Simulation summary

Calculations on the (110) surface of Pb2TeS in P4/mmm (12.6 Å film) with HSE03 yield a calculated energy gap of 0.82 eV.
Calculations on a two-dimensional structure of monoclinic Bi₃SbTe₆ in Cm, no. 8 (1-layer) with hybrid DFT (HSE06) yield a calculated minimum direct energy gap of 1.547 eV.
With DFT (PBEsol), we obtain for the (110) facet of tetragonal NbP in I4₁md, no. 109 (5.9 Å slab) an average distance from each atom to its closest neighbor of 2.451 Å, a film thickness t from the outermost nuclear positions of 4.763 Å and a shortest nearest-neighbor distance of 2.363 Å.
With DFT (PBE), we obtain for rhombohedral Mg₂AsI in R3m, no. 160 (remark: doubtful: it includes the strain energy of another functional's geometry) an enthalpy of formation of -0.65 eV/atom.